Simulation summary

Formula; Symmetry; Case; Method; Theoretical bandgap [eV]
Tl4C2Se5S; P1; -; hybrid DFT (HSE06); 2.07
La4YSn3; I4/mcm, No. 140; (1 0 1) surface, 5.6 Å film; DFT (r2SCAN); 0.00
CsKNa2Te2; P-3m1, No. 164; (11-20) surface, 10.7 Å film; MS-PBEl; 2.31
AgOF; -; (010)-oriented slab, about 10 Å thick (on the ordered crystal's own axes), with Au for the outermost Ag; hybrid DFT (HSE06); 0.65
ScHfIrCu; F-43m, No. 216; -; hybrid DFT (HSE06); 0.00
ScPtGe; Pnma, No. 62; (0 0 1) surface, 11.1 Å film; HSE03; 0.00
BiIn2SbTe6; Pm, No. 6; -; r2SCAN+D3(BJ); 0.21
Sr5Ca2; C2/m, No. 12; -; hybrid DFT (HSE06); 0.00